DFT results

| Compound | Symmetry | Theory | Result |
|---|---|---|---|
| HfFeP | Pnma | r2SCAN meta-GGA | shear modulus 109 GPa; Young's modulus 269 GPa |
| ZnS2 | Pa-3 | HSE06 hybrid DFT | net moment 0.00 μB per atom |
| BiScSnO6 | P42nm | r2SCAN+rVV10 | bulk modulus 183 GPa |
| SrSi4O9 | P-6c2 | HSE06 hybrid DFT | theoretical least direct gap 6.58 eV |